Simulation summary

Task: estimate the rev-vdW-DF2//r2SCAN+rVV10 result for the etch step (*NH)Si(CH3)3 + HF(g) → *NH2 + SiF(CH3)3(g) (HF breaking the last Si-N back bond) on α-cristobalite SiO2 cut along the (101) plane and hydroxylated to 4.9 Q³ Si–OH groups per nm² (lateral cell size: 1.63 nm²) (remark: r2SCAN+rVV10 missed its lab check on barriers; a higher saddle may lie on the way; the saddle covers only a later part of the step).
Answer: activation barrier relative to the adsorbed reactants 0.62 eV, relative TS energy (separated reactants = 0) -0.22 eV and effective barrier (largest energy rise from an earlier to a later state along the pathway, including desorption) 0.62 eV